Q: What does r2SCAN give for the (221) face of Zr2VSi2 (P4/mbm)?
A: The WF is 3.95 eV.

Task: estimate the r2SCAN result for the (213) face of Zr6ON2 (Pnnm).
Answer: specific surface energy 2.05 J m-2

Task: estimate the MS2 result for Lu6MgPt7 (R-3).
Answer: formation enthalpy -1.13 eV/atom

Task: estimate the r2SCAN result for MnThU3N8 (I4mm).
Answer: formation enthalpy -1.46 eV/atom

Task: estimate the r2SCAN result for the (001) face of CeOsSi (P4/nmm).
Answer: WF 2.18 eV

Task: estimate the r2SCAN result for the (01-12) face of BaCN2 (R-3m).
Answer: ionization energy 4.00 eV

Task: estimate the HSE06+D3 result for Zn9O8(OH)F (Pnma).
Answer: calculated smallest valence-to-conduction band separation at the same k-point 2.71 eV, density 5.60 g/cc and E_hull (compound itself excluded from the hull) 9 meV atom⁻¹

Q: What does r2SCAN+rVV10 give for LaYSe3 (Fddd)?
A: The formation enthalpy is -2.19 eV/atom.

Task: estimate the r2SCAN result for Ca7GeNb8F48 (R3m).
Answer: formation enthalpy -3.52 eV/atom

Q: What does HSE06 give for KTaW3O12 (R-3)?
A: The mean atomic volume is 16.1 Å^3/atom.

Q: What does r2SCAN give for KAlOS (Cmce)?
A: The mean atomic volume is 21.5 Å^3/atom.

Q: What does r2SCAN+rVV10 give for the neutral I vacancy in Cs6PdI4 (R-3c)?
A: The total magnetic moment difference (cell with one vacancy minus perfect cell) is 1 μB.

Q: What does RPBE give for the (0001) face of YGa2Al (P-3m1) (slab: large)?
A: The DFT (RPBE) adsorption energy for H* is 0.09 eV, the *CO adsorption energy ΔE from RPBE is -0.62 eV and the ΔE_H* − ΔE_CO* from RPBE is 0.70 eV.

Task: estimate the r2SCAN result for Rb2Lu2Ti3O10 (Pbca).
Answer: shear modulus μ 52 GPa and tensile modulus 131 GPa

Task: estimate the HSE06 result for Cs2Sb2TeS3 (P-1).
Answer: calculated E_gap 2.05 eV

Task: estimate the r2SCAN result for SiC (P21/c).
Answer: magnetic moment per atom 0.00 μ_B/atom

Task: estimate the r2SCAN result for the (101) face of marcasite-type RuAs2 (Pnnm) (remark: on (101), next to As and Ru).
Answer: r2SCAN dissociative adsorption energy of H2 (adjacent fragments) -0.39 eV

Task: estimate the r2SCAN result for K4Pt3Bi2 (P-62m).
Answer: density 7.99 g/cc, E_hull (compound itself excluded from the hull) 171 meV atom⁻¹, E_coh 3.03 eV/atom and DOS(EF) 0.48 per eV per atom

Task: estimate the r2SCAN+rVV10 result for K5YZr3Se8 (P3m1).
Answer: density 4.17 g/cc, E_hull (compound itself excluded from the hull) 83 meV atom⁻¹, E_coh 4.43 eV/atom and DOS(EF) 0.46 per eV per atom

Q: What does r2SCAN+rVV10 give for ZnIn2GeP4 (I-42m)?
A: The density is 4.53 g/cc, the E_hull (compound itself excluded from the hull) is 31 meV atom⁻¹ and the E_coh is 3.44 eV/atom.

Q: What does HSE06 give for Sb2Si2O7 (P-1)?
A: The calculated smallest valence-to-conduction band separation at the same k-point is 5.15 eV.

Q: What does r2SCAN give for the (10-13) face of Ta4CN3 (P-6m2)?
A: The specific surface energy is 3.00 J m-2.

Q: What does r2SCAN give for NaZn7Ge8As15Se (P1)?
A: The shear modulus μ is 36 GPa and the tensile modulus is 91 GPa.

Q: What does PBEsol give for NbMo2ZnN (P4/nmm)?
A: The mean atomic volume is 13.2 Å^3/atom.